formula; symmetry; system; functional; remark; result
wurtzite GaN co-doped with Sr (16.7% of cation sites) and Sn (16.7% of cation sites); -; no applied stress, one SQS realization with cell contents Ga32Sr8Sn8N48, uniformly poled (one domain); r2SCAN+rVV10; "this method missed its lab check; the gap is narrow, which makes responses unsure; linear only in small strains; functionals disagree widely"; "piezoelectric modulus d33 3.4 pm/V; effective d33,f of a film clamped by its substrate, along c 1.35 pm/V"
single Fe adatom on a MoTe2 monolayer; -; -; HSE06+D3(BJ)//r2SCAN+rVV10; the same calculation in r2SCAN+rVV10 missed its lab check on metal adatoms; adatom adsorption energy, E_ads = E(slab+atom) − E(slab) − E(atom) -0.944 eV
single interstitial Li atom in a-HfO2; -; q = +1, midgap Fermi level, mean over the most stable site in each supercell; PBEsol on r2SCAN geometries; "not checked against measurements; a learned potential made the glass"; "solution energy with bulk lithium as the reference state -2.20 eV; incorporation energy relative to an isolated Li atom -3.88 eV"
beta-Ga2O3; C2/m; F on O's site next to a vacancy of Ga, on the Ga site with 4 O neighbours at a mean 1.84 Å and the O site with 3 Ga neighbours at a mean 1.91 Å, net spin 1 μB at charge -1 and 0 μB at charge -2, in a metastable form at charge -2; HISS; "the host also self-traps holes; from an extrapolated curve; such barriers missed their lab check, and real ones can be far lower"; hole capture barrier E_b (classical, CCD, initial charge state q = -2) 0.48 eV
Ir(111), with a quarter layer of O in fcc hollows (2×2); -; Si atom (bonded to O and 3 C) of intact adsorbed SiMe3(OH), coverage 0.98 per nm²; r2SCAN ΔSCF on r2SCAN+rVV10 geometries; its lab check passed, but had no case like this; Si 2p3/2 BE (vs. E_F, one-point calibration to experiment) 100.79 eV
gas-phase ligand exchange Ru(CH3)Cp(CO)2 + Zn(C2H5)2 → Ru(C2H5)Cp(CO)2 + Zn(C2H5)(CH3); -; -; ωB97X-D3(BJ); -; "reacting Ru-C bond length in reactant 1 2.12 Å; Ru-C Mayer BO (reacting bond, reactant 1) 0.94; net charge on the Ru atom in reactant 1 by Hirshfeld partitioning 0.33 e; R_Zn–C (reacting bond in reactant 2) 1.96 Å; Mayer bond order (MBO) of the reactive Zn–C bond in the second reactant 0.97; Zn Hirshfeld charge (reactant 2) 0.48 e"
C on Si's site near the interface of nitrided SiO2 on the polar faces of 4H-SiC; -; depth 0.7 Å into 4H-SiC measured from interface 1, the (0001) Si face of 4H-SiC facing nitrided SiO2; TASK; "one site in one model; a metastable level in HSE06; the same calculation in HSE06 missed its lab check"; "(0/-1) charge transition level above the VBM of 4H-SiC 2.31 eV; (-1/-2) charge transition level above the VBM of 4H-SiC 2.77 eV"
HfO2; Pca21; Si on Hf's site, net spin 0 μB at charge 0 and 1 μB at charge -1, in a metastable form at charge 0; HSE06 hybrid DFT; such values missed their lab check; "reorganization energy in charge state 0, from the optimized geometry of charge state -1 2.13 eV; electron–phonon coupling strength (Huang–Rhys factor) in charge state 0, from the geometry of charge state -1 49; effective phonon frequency ħΩ for charge state 0 in the 0/-1 configuration coordinate diagram 40 meV; effective phonon frequency ħΩ for charge state -1 in the 0/-1 configuration coordinate diagram 26 meV; emission FWHM at 0 K for hole capture in charge state -1 0.49 eV"
ordered Mg0.75Cd0.25Te; P-43m; Fe replacing Mg (Fe_Mg), atomically ordered alloy, growth limit most favourable to defect formation, iron and magnesium chemical potentials of 0 and -1.85 eV, respectively, measured from the elements; r2SCAN+rVV10 with HSE06 band edges; not checked against measurements; "defect formation energy at the valence band maximum (q = +1) -0.29 eV; defect formation energy at the valence band maximum (q = 0) 0.54 eV; defect formation energy at the valence band maximum (q = -1) 2.87 eV; defect formation enthalpy with the Fermi energy at midgap 0.54 eV"
Ga-N bond breaking by H2O in the water-solvated GaF2(H2O)-NHGa(OH)2(H2O) cluster model of GaN; -; hydrolytic cleavage in neat water with 3 additional explicit waters; ωB97M-V/C-PCM//B3LYP-D4; "this method missed its lab check; the change with temperature is unreliable; the metal has fewer neighbors than in many solids, so may react far more easily than its film; the metal may hold too few waters; ωB97M-V's barriers on metals are below measured ones; forms with a further bridge, which can be much lower, were left out"; "log10 of the per-bond transition state theory rate in s⁻¹ at 80 °C in pure H2O 6.5; log10 of the per-bond transition state theory rate in s⁻¹ at 160 °C in pure H2O 6.0"
RuHF4 + AlH3 → RuH2F3 + AlH2F (gas-phase ligand exchange); -; -; ωB97X-D3(BJ); "a species has a lower, rearranged form; a species is a high-lying doublet, not what would really form"; "reaction entropy change ΔS at 298 K and a pressure of 1 bar 22.7 J/(mol K); ΣZPE(products) − ΣZPE(reactants) 7.5 kJ/mol"
layered hexagonal (held flat) Zn0.67Mg0.33O with Y on 12.5% of the cation sites and compensating vacancies on 6.25% of the cation sites; -; stress-free, one quasi-random Zn23Mg16Y6O48 cell; HSE06 on r2SCAN+rVV10 geometries; this method missed its lab check; theoretical electronic band gap (counting any defect levels) 2.94 eV
amorphous In-Ga-Zn-O (In:Ga:Zn = 3:1:1); -; "Ga atom (neighbours O at 1.91, 1.96, 1.97, 1.98 and 2.18 Å; H at 1.76 Å; nearest metal Zn at 2.91 Å; 1.76 Å from the defect) at interstitial H (charge -1; as H on metal; nearest metals Ga at 1.8 Å, In at 1.9 Å, Zn at 3.0 Å, In at 3.4 Å and In at 3.4 Å)"; r2SCAN meta-GGA; "such values missed their lab check; a learned potential made the glass; usually not the lowest form at this charge"; "C_Q(⁷¹Ga) 12.5 MHz; EFG asymmetry parameter η 0.39"
V segregated to the coincidence interface between Cu(111) and Ru(0001); -; one solute per 0.72 nm² of interface, lattice-matched at 13:12 surface cells with a 16.1° twist, mismatch strain of -2.7% and -2.7% taken up by Ru; GGA-PBEsol; "not checked against measurements; an idealized interface, with no sites tried inside the Ru"; impurity segregation energy from substitutional solution in bulk copper, energetically most favourable site (negative if bound) -1.11 eV
amorphous In-Ga oxide (In:Ga = 3:1); -; "Ga atom (bonded to 4 O; 3.53 Å from the defect) at interstitial H (charge +1; as a hydroxyl; nearest metals Ga at 2.2 Å, In at 2.6 Å, In at 2.6 Å, In at 2.7 Å and In at 2.7 Å)"; r2SCAN meta-GGA; "not checked against measurements; a learned potential made the glass; without the cell's charged background, about 0.2 eV higher per unit of positive charge; with the core hole its sign may differ"; "initial-state ΔBE(Ga 1s) vs. the Ga mean in the defect-free film 0.20 eV; change in the atom's initial-state Ga 1s binding energy on introducing the defect 0.08 eV"
Ta-terminated (0001) face of θ-TaN; -; ordered monolayer of the carboxylic acid C7H6O2 (R-COOH → RCOO* + ½ H2, R = phenyl), molecular coverage 3.84 nm⁻², 2 per periodic cell; optB88-vdW on rev-vdW-DF2 geometries; "not checked against measurements; noisy by about 0.05 eV"; substrate workfunction (WF) before SAM deposition 5.26 eV
Ru(0001) with 1 ML of H in fcc sites; -; "F atom (in ClF; bonded to Cl) of reacted ClF3 (split into ClF2 (on Ru) and F (on Ru)), at a coverage of 0.99/nm²"; PBEsol ΔSCF on r2SCAN+rVV10 geometries; "not checked against measurements; other products may be lower"; ΔE_B(F 1s) + Φ(adsorbate-free surface), relative to the average over 3 F bonded to Cl in gaseous ClF3 -4.86 eV
gas-phase protolysis Ru(Me-amd)2(CO)2 + HN(CH3)2 → Ru(N(CH3)2)(Me-amd)(CO)2 + HMe-amd; -; HMe-amd: N,N'-dimethylacetamidine, Me-amd: N,N'-dimethylacetamidinate; ωB97X-V; -; "Ru–N internuclear separation for the new bond in the first-listed product 1.94 Å; first-product Mayer bond order for the newly created Ru–N bond 0.82; Hirshfeld charge of Ru in the first product 0.42 e"
amorphous indium-gallium oxide (1:2 In:Ga); -; "Ga atom (neighbours O at 1.83, 1.87, 1.89 and 2.24 Å; H at 1.72 Å; nearest metal Ga at 2.85 Å; 1.72 Å from the defect) at an O vacancy holding one H (charge -1; as H on metal; the missing O was bonded to 1 In and 3 Ga; nearest metals Ga at 1.7 Å, Ga at 1.9 Å, Ga at 2.2 Å, In at 2.5 Å and Ga at 3.4 Å)"; r2SCAN meta-GGA; "such values missed their lab check; a learned potential made the glass; it may ionize in a larger cell; metals trap two of the electrons, and in HSE06 such forms are almost never as stable as charge +1"; "C_Q(⁷¹Ga) -29.0 MHz; EFG asymmetry parameter η 0.36"
gaseous CoCp(CO)(NMe3); -; name: carbonyl(cyclopentadienyl)(trimethylamine)cobalt; ωB97M-V//ωB97X-D3(BJ); a ground state's spin is unsure; ground-state 2S + 1 value 3
Si; -; Te–B complex (Te_Si–B_Si), total magnetization (μB): 0 for q = +1, 1 for q = 0; HSE06 hybrid DFT; depends on the cell's size; "total mass-weighted distortion ΔQ (+1/0) 0.36 amu^½ Å; maximum ionic displacement between the +1 and 0 charge states 0.03 Å"
α-Al2O3; -; C–C complex (C_Al–C_Al), charge +3, spin 1/2, about C1 symmetry, nucleus: C with 3 O at 1.26 to 1.31 Å, part of the defect, 2.83 Å from the atom with the most spin; r2SCAN on HSE06 geometries; -; local spin population from Voronoi analysis 0.000 electrons
reaction 1/2 [Cu(Me-amd)]2(g) + 7/6 [AlCl3]2(g) + 7/2 H2(g) → CuAl2(s) + 1/3 AlH2(Me-amd)(g) + 2/3 CH3CHNCH3(g) + 2/3 HCN(g) + 7 HCl(g); -; Me-amd: N,N'-dimethylacetamidinate; rev-vdW-DF2; this method missed its lab check, putting depositions too far uphill; "ΔE_rxn (electronic) 8.55 eV; ΔG at 200 °C with each gas at 1 bar 5.67 eV; ΔG at 300 °C with each gas at 1 bar 5.11 eV; ΔG at 400 °C with each gas at 1 bar 4.56 eV"
gaseous Ca(OH)2; -; name: dihydroxocalcium; binary-encounter-Bethe (BEB) theory on G0W0 levels//ωB97X-D3(BJ); not checked against measurements; "electron-impact ionisation rate coefficient for Maxwellian electrons at kT = 2 eV 3.1e-16 m³/s; electron-impact ionisation rate coefficient for Maxwellian electrons at kT = 3 eV 2.3e-15 m³/s; electron-impact ionisation rate coefficient for Maxwellian electrons at kT = 5 eV 1.3e-14 m³/s; electron-impact ionisation rate coefficient for Maxwellian electrons at kT = 10 eV 6e-14 m³/s"
h-BN; P63/mmc; N on B's site next to interstitial H, at the measured lattice, charge 0, Cs symmetry, atom: the defect's H, with 1 N as neighbours; r2SCAN meta-GGA; -; "maximum eigenvalue of the atom's 3×3 on-site Hessian block (all other atoms frozen) 45.2 eV/Å²; on-site IFC (intermediate axis, other atoms fixed) 5.38 eV/Å²; minimum principal value of the onsite force-constant tensor Φ_ii (all other atoms clamped) 2.83 eV/Å²; ΔZPE (H − D, harmonic approximation) 98 meV"
near-interface C_O plus H in an a-Al2O3/a-InGaZnO4 stack; -; 1.2 Å deep in a-InGaZnO4, measured from interface 1; HISS; "one site in one model; one charge is only metastable; the glass itself may hold the carrier; the passivant doesn't stay bonded at the defect; includes a wider rearrangement of the stack; the same calculation in HSE06 missed its lab check"; ε(+3/+2) − E_VBM, a-InGaZnO4 4.00 eV
amorphous gallium-zinc oxide (2:1 Ga:Zn); -; "Ga atom (bonded to 4 O; 3.06 Å from the defect) at an O vacancy with one H 3.6 Å away (charge -1; as H on metal; the missing O was bonded to 2 Ga and 1 Zn; the metals nearest to the vacant site are Ga at 1.5 Å, Ga at 1.6 Å, Zn at 2.1 Å, Ga at 3.2 Å and Ga at 3.2 Å)"; LAK on r2SCAN geometries; "such values missed their lab check; a learned potential made the glass; metals trap two of the electrons; includes a lasting rearrangement of the glass"; C_Q(⁷¹Ga) 13.8 MHz
amorphous In-Ga-Zn-O (In:Ga:Zn = 3:1:2); -; "O atom (bonded to 2 In and 2 Zn; 3.45 Å from the defect) at an O vacancy (charge +2; the missing O was bonded to 2 In, 1 Ga and 1 Zn; nearest metals In at 1.9 Å, Ga at 2.0 Å, In at 2.6 Å, In at 2.9 Å and Zn at 3.2 Å)"; r2SCAN meta-GGA; "such values missed their lab check; a learned potential made the glass; includes a lasting rearrangement of the glass"; "¹⁷O NMR quadrupolar coupling parameter C_Q 2.47 MHz; EFG asymmetry parameter η 0.85"
MgF2(110); -; "ligand transfer F* + Al(CH3)3 → CH3* + AlF(CH3)2, which hands CH3 to a top Mg atom (originally bonded to 5 F; already with 1 CH3 in place of as many F), simulation cell with a 1.58 nm² cross-section parallel to the surface"; r2SCAN+rVV10; the product has a lower form; ZPE(separated products) − ZPE(separated reactants) -0.03 eV
amorphous In-Ga oxide (In:Ga = 2:1); -; "O atom (neighbours Ga at 1.88 Å (which has 4 O), In at 2.13 Å (5 O), In at 2.23 Å (5 O), In at 2.53 Å (6 O); 1.82 Å from the defect) at an O vacancy (charge +2; the missing O was bonded to 1 In and 2 Ga; nearest metals Ga at 2.1 Å, Ga at 2.2 Å, In at 2.3 Å, Ga at 3.2 Å and In at 3.5 Å)"; LAK on r2SCAN geometries; "such values missed their lab check; a learned potential made the glass"; "¹⁷O NMR quadrupolar coupling parameter C_Q -3.40 MHz; EFG asymmetry parameter η 0.78"
SiH3SiHSiH3–H bond-breaking step Si3H8* → SiH3SiHSiH3* + H* on Si-terminated NbSi2(10-12) with 7.8 CH3 nm⁻² preadsorbed; -; 1.53 nm² of surface per periodic cell; r2SCAN+rVV10//rev-vdW-DF2; "the same calculation in rev-vdW-DF2 missed its lab check on clean surfaces' barriers; the surface itself rearranges; it may split as it lands; the barrier may be too high, as the path starts above the reactants' lowest state; the layer rearranges into a higher form than its reference, and a lower one may exist; may include a further rebuilding of the surface"; activation barrier relative to the adsorbed reactant 1.52 eV
gaseous MnEt(CO)5; -; name: pentacarbonyl(ethyl)manganese; ωB97M-V//ωB97X-D3(BJ); "not checked against measurements; far from the other functionals"; vertical detachment energy (VDE) of the anion 1.69 eV